Calculated properties

Re4Al11 in P-1, neutral Re-on-Al antisite (site 5 of 6), 30-atom cell, Re-rich / MACE-MPA-0 (machine-learned potential) / energy of formation: 0.70 eV
hexagonal CaRh₃Ga₂ in P6/mmm, Vac_Ga (q = 0) center, 36-atom cell, from the pure elements / DFT (LDA) (remark: doubtful: it includes the strain energy of another functional's geometry) / energy of formation: 3.53 eV
rock-salt scandium nitride in Fm3̄m, Cᵢ (q = 0) center, 32-atom cell, N-rich / PET-MAD-S 1.6 (machine-learned potential) / energy of formation: 5.20 eV
monoclinic Y₄Sc₃InN₈ in P2/m, Vac_Sc (q = 0) center (site 1 of 2), 32-atom cell, from the pure elements / DFT (PBEsol) (remark: doubtful) / energy of formation: 9.92 eV